First-principles data

3C-SiC in F-43m, Al substituting for Si, 1 in 16
functional: GGA-PBEsol
a-axis length: 4.374 Å
average bond length at the dopant site (4 nearest neighbors): 1.984 Å
ΔV/V (per-atom volumes): 1.027 %

Ba$_{2}$HfO$_{4}$ in I4/mmm, (001) face, 20.4 Å thin film
functional: HSE06@PBE
E$_{vac}$ − E$_{VBM}$: 4.90 eV

W$_{2}$Se$_{3}$Te in P-3m1, neutral missing tellurium atom, 36-atom supercell, elemental reference states
functional: vdW-DF-cx
remark: doubtful: it includes the strain energy of another functional's geometry
defect formation energy: 2.05 eV

InGa$_{2}$Al$_{2}$P$_{5}$ in Imm2, (100) face, 5.8 Å thin film
functional: DFT-LDA
remark: doubtful: the gap is so narrow that the bands may be crossed or inverted
calculated E$_{g}$: 0.13 eV

BiSbSeTe$_{2}$ in P2/m, free-standing 2D crystal, 2-layer
functional: PET-OMAD-S+D3(BJ) (machine-learned potential)
energy of cleavage: 0.70 J/m2

YSc$_{7}$N$_{8}$ in P2/m, oxygen incorporated on the nitrogen sublattice (site 2 of 4), substitution level 1/16
functional: GGA-PBE
remark: doubtful: it includes the strain energy of another functional's geometry
substitutional energy: -2.91 eV

Mg$_{2}$SnSiN$_{4}$ in Pc
functional: GGA-PBEsol
remark: doubtful
directional harmonic mean hole mass ⟨1/m$_{h}$*⟩⁻¹: 1.949 mₑ

Mg$_{6}$As$_{3}$P in R-3m
functional: GGA-PBEsol
cell volume per atom: 22.9 Å3/atom